DFT results

- Ga4Ag4La3 (#71): DFT-r2SCAN absorptive part of the interband relative permittivity at 3 eV 7.8, absorptive part of the interband relative permittivity at 5 eV 7.8
- Yb2O2Se (#164): DFT-r2SCAN absorptive part of the interband relative permittivity at 3 eV 0.50, absorptive part of the interband relative permittivity at 5 eV 2.6
- CaYRu2Si2 (P4mm): DFT-r2SCAN absorptive part of the interband relative permittivity at 0.5 eV 13, absorptive part of the interband relative permittivity at 0.75 eV 18, absorptive part of the interband relative permittivity at 1 eV 22, absorptive part of the interband relative permittivity at 1.25 eV 24, absorptive part of the interband relative permittivity at 1.5 eV 17, absorptive part of the interband relative permittivity at 2 eV 17
- Ga4PdSc (#63): DFT-r2SCAN absorptive part of the interband relative permittivity at 0.5 eV 65, absorptive part of the interband relative permittivity at 0.75 eV 51, absorptive part of the interband relative permittivity at 1 eV 41, absorptive part of the interband relative permittivity at 1.25 eV 36, absorptive part of the interband relative permittivity at 1.5 eV 36, absorptive part of the interband relative permittivity at 2 eV 32
- Mn2VNb3 (#123): DFT-r2SCAN absorptive part of the interband relative permittivity at 0.5 eV 45, absorptive part of the interband relative permittivity at 0.75 eV 32, absorptive part of the interband relative permittivity at 1 eV 48, absorptive part of the interband relative permittivity at 1.25 eV 42, absorptive part of the interband relative permittivity at 1.5 eV 33, absorptive part of the interband relative permittivity at 2 eV 32
- Pd6Sr2P3 (#189): DFT-r2SCAN absorptive part of the interband relative permittivity at 3 eV 12, absorptive part of the interband relative permittivity at 5 eV 4.6
- Sn2PtSc6 (#189): DFT-r2SCAN absorptive part of the interband relative permittivity at 0.5 eV 43, absorptive part of the interband relative permittivity at 0.75 eV 26, absorptive part of the interband relative permittivity at 1 eV 29, absorptive part of the interband relative permittivity at 1.25 eV 24, absorptive part of the interband relative permittivity at 1.5 eV 18, absorptive part of the interband relative permittivity at 2 eV 11
- Au3In2Ga (Cmcm): DFT-r2SCAN absorptive part of the interband relative permittivity at 3 eV 7.4, absorptive part of the interband relative permittivity at 5 eV 3.7
- MgSc4C2Te (#187): DFT-r2SCAN absorptive part of the interband relative permittivity at 3 eV 6.6, absorptive part of the interband relative permittivity at 5 eV 9.3
- PdY4SeS2 (#10): DFT-r2SCAN absorptive part of the interband relative permittivity at 3 eV 5.0, absorptive part of the interband relative permittivity at 5 eV 5.9
- Mg2LaSr (#123): DFT-r2SCAN absorptive part of the interband relative permittivity at 0.5 eV 84, absorptive part of the interband relative permittivity at 0.75 eV 50, absorptive part of the interband relative permittivity at 1 eV 30, absorptive part of the interband relative permittivity at 1.25 eV 22, absorptive part of the interband relative permittivity at 1.5 eV 18, absorptive part of the interband relative permittivity at 2 eV 15
- InPtPdTi (#216): DFT-r2SCAN absorptive part of the interband relative permittivity at 3 eV 12, absorptive part of the interband relative permittivity at 5 eV 8.1
- CuRh6Sc5 (#71): DFT-r2SCAN absorptive part of the interband relative permittivity at 0.5 eV 61, absorptive part of the interband relative permittivity at 0.75 eV 40, absorptive part of the interband relative permittivity at 1 eV 43, absorptive part of the interband relative permittivity at 1.25 eV 36, absorptive part of the interband relative permittivity at 1.5 eV 26, absorptive part of the interband relative permittivity at 2 eV 14
- WNb7 (#139): DFT-r2SCAN absorptive part of the interband relative permittivity at 3 eV 20, absorptive part of the interband relative permittivity at 5 eV 24
- Au9Sr2Ba (#166): DFT-r2SCAN absorptive part of the interband relative permittivity at 0.5 eV 82, absorptive part of the interband relative permittivity at 0.75 eV 60, absorptive part of the interband relative permittivity at 1 eV 40, absorptive part of the interband relative permittivity at 1.25 eV 25, absorptive part of the interband relative permittivity at 1.5 eV 19, absorptive part of the interband relative permittivity at 2 eV 8.7
- NiSr2P (#160): r2SCAN+rVV10 absorptive part of the interband relative permittivity at 3 eV 3.8, absorptive part of the interband relative permittivity at 5 eV 4.9
- In2CuAsSe2 (#119): r2SCAN+rVV10 absorptive part of the interband relative permittivity at 3 eV 5.9, absorptive part of the interband relative permittivity at 5 eV 11
- ordered Hf0.5Zr0.5PdCuIn (#115): DFT-r2SCAN absorptive part of the interband relative permittivity at 3 eV 11, absorptive part of the interband relative permittivity at 5 eV 14
- MoScSi (#62): DFT-r2SCAN absorptive part of the interband relative permittivity at 3 eV 18, absorptive part of the interband relative permittivity at 5 eV 8.0
- Pd7Mg3P4 (#12): DFT-r2SCAN absorptive part of the interband relative permittivity at 0.5 eV 67, absorptive part of the interband relative permittivity at 0.75 eV 42, absorptive part of the interband relative permittivity at 1 eV 34, absorptive part of the interband relative permittivity at 1.25 eV 26, absorptive part of the interband relative permittivity at 1.5 eV 20, absorptive part of the interband relative permittivity at 2 eV 11
- In2Pd6Sb (#189): DFT-r2SCAN absorptive part of the interband relative permittivity at 3 eV 9.0, absorptive part of the interband relative permittivity at 5 eV 5.7
- In3Co2Hf3 (#189): DFT-r2SCAN absorptive part of the interband relative permittivity at 3 eV 16, absorptive part of the interband relative permittivity at 5 eV 11
- Ni2ZrLaAs2 (#164): DFT-r2SCAN absorptive part of the interband relative permittivity at 3 eV 11, absorptive part of the interband relative permittivity at 5 eV 7.6
- Pd7Mg3As4 (#12): DFT-r2SCAN absorptive part of the interband relative permittivity at 3 eV 10, absorptive part of the interband relative permittivity at 5 eV 7.7
- MgRhZn6 (P6/mmm): DFT-r2SCAN absorptive part of the interband relative permittivity at 3 eV 17, absorptive part of the interband relative permittivity at 5 eV 5.8
- GaAuPdMg (#216): DFT-r2SCAN absorptive part of the interband relative permittivity at 0.5 eV 58, absorptive part of the interband relative permittivity at 0.75 eV 24, absorptive part of the interband relative permittivity at 1 eV 7.9, absorptive part of the interband relative permittivity at 1.25 eV 4.0, absorptive part of the interband relative permittivity at 1.5 eV 2.3, absorptive part of the interband relative permittivity at 2 eV 1.8
- TaVSn (I4mm): DFT-r2SCAN absorptive part of the interband relative permittivity at 3 eV 19, absorptive part of the interband relative permittivity at 5 eV 10
- Mn4Na3F12 (#204): r2SCAN+U absorptive part of the interband relative permittivity at 0.5 eV 2.4, absorptive part of the interband relative permittivity at 0.75 eV 0.56, absorptive part of the interband relative permittivity at 1 eV 0.24, absorptive part of the interband relative permittivity at 1.25 eV 0.19, absorptive part of the interband relative permittivity at 1.5 eV 0.06, absorptive part of the interband relative permittivity at 2 eV 0.00
- Cu3P (#164): DFT-r2SCAN absorptive part of the interband relative permittivity at 0.5 eV 24, absorptive part of the interband relative permittivity at 0.75 eV 11, absorptive part of the interband relative permittivity at 1 eV 12, absorptive part of the interband relative permittivity at 1.25 eV 13, absorptive part of the interband relative permittivity at 1.5 eV 28, absorptive part of the interband relative permittivity at 2 eV 25
- CaInP (P4/nmm): r2SCAN+rVV10 absorptive part of the interband relative permittivity at 0.5 eV 6.4, absorptive part of the interband relative permittivity at 0.75 eV 9.0, absorptive part of the interband relative permittivity at 1 eV 11, absorptive part of the interband relative permittivity at 1.25 eV 11, absorptive part of the interband relative permittivity at 1.5 eV 9.4, absorptive part of the interband relative permittivity at 2 eV 8.4
- Zn5CuSr2 (#63): DFT-r2SCAN absorptive part of the interband relative permittivity at 3 eV 6.5, absorptive part of the interband relative permittivity at 5 eV 3.8
- AuAgLa2Ge2 (#156): DFT-r2SCAN absorptive part of the interband relative permittivity at 0.5 eV 4.0, absorptive part of the interband relative permittivity at 0.75 eV 5.3, absorptive part of the interband relative permittivity at 1 eV 7.3, absorptive part of the interband relative permittivity at 1.25 eV 47, absorptive part of the interband relative permittivity at 1.5 eV 40, absorptive part of the interband relative permittivity at 2 eV 17